First-principles data

titanium disilicide (TiSi2) [Cmcm], C interstitial, CH4 and H2 partial pressures of 1 bar each, compound formation neglected | r²SCAN (remark: not checked against measurements) | base-10 logarithm of the solid solubility of carbon at 100 °C in atoms per matrix atom: -41.1 | base-10 logarithm of the solid solubility of carbon at 400 °C in atoms per matrix atom: -20.7 | base-10 logarithm of the solid solubility of carbon at 800 °C in atoms per matrix atom: -11.0
hafnium metal (Hf) [P63/mmc], C–vacancy complex, exposed to CH4 and H2 at 1 bar each, equilibrium vacancy population, compound formation suppressed | RPBE on rescaled r2SCAN geometries (remark: not checked against measurements; a site further from the vacancy may bind it more; beyond the dilute limit, so only a formal value) | base-10 logarithm of the solid solubility of carbon at 800 °C in atoms per matrix atom: -0.8
Ru2Al3 intermetallic [I4/mmm], C interstitial, CH4 and H2 partial pressures of 1 bar each, compound formation neglected | RPBE on rescaled r2SCAN geometries (remark: not checked against measurements) | base-10 logarithm of the solid solubility of carbon at 100 °C in atoms per matrix atom: -31.9 | base-10 logarithm of the solid solubility of carbon at 400 °C in atoms per matrix atom: -15.6 | base-10 logarithm of the solid solubility of carbon at 800 °C in atoms per matrix atom: -7.8
WN [Pm-3m], interstitial C, under 1 bar each of CH4 and H2, if no compound forms | r²SCAN (remark: not checked against measurements; beyond the dilute limit, so only a formal value) | base-10 logarithm of the solid solubility of carbon at 800 °C in atoms per matrix atom: -0.7
NiSi2 [Fm-3m], interstitial C, under 1 bar each of CH4 and H2, if no compound forms | r2SCAN+rVV10 on rescaled r2SCAN geometries (remark: not checked against measurements) | base-10 logarithm of the solid solubility of carbon at 100 °C in atoms per matrix atom: -52.5 | base-10 logarithm of the solid solubility of carbon at 400 °C in atoms per matrix atom: -26.4 | base-10 logarithm of the solid solubility of carbon at 800 °C in atoms per matrix atom: -14.1